DFT results

NaLiB2F8 in Amm2 by PBE+D3(BJ) (remark: doubtful) → hole mass (harmonic mean over directions) 6.143 m_e
HZO in P-4m2, [110] axis strained by +3%, remaining dimensions unchanged by PBEsol (remark: doubtful) → hole mass (harmonic mean over directions) 1.444 m_e
YScInN3 in P3m1, -3% uniaxial deformation along [0001] by LDA → hole mass (harmonic mean over directions) 0.586 m_e
Ga4SeS3 in Pm by PBE → hole mass (harmonic mean over directions) 0.586 m_e
CdZnW2O8 in P2, (001) plane strained biaxially by -3%, remaining dimensions unchanged by PBEsol (remark: doubtful) → hole mass (harmonic mean over directions) 1.005 m_e
KLiTa2O6 in R32 by PBE → hole mass (harmonic mean over directions) 2.178 m_e
CdZnSSe in P3m1, -1% biaxial strain in the (0001) plane by PBEsol → hole mass (harmonic mean over directions) 0.251 m_e, energy relative to the unstrained cell 1.722 meV/atom, mean in-plane stress, positive in tension -1.014 GPa
K3BiSbCl9 in P3m1 by PBEsol → hole mass (harmonic mean over directions) 0.977 m_e